Calculated properties

## porous organosilicate glass (SiCOH) with two methyl groups to three Si (modelled as Si27C18O45H54), one Xe atom, at one cell's lowest site, centred 3.34 Å from the nearest atom of the undisturbed glass, closest contact Xe to H 3.38 Å, at rest
r2SCAN+rVV10 results
remark: the glass is a bond-switching model
QTAIM charge of Xe: 0.02 e
maximum atomic displacement of the glass: 0.05 Å
glass deformation energy E_def: 0.00 eV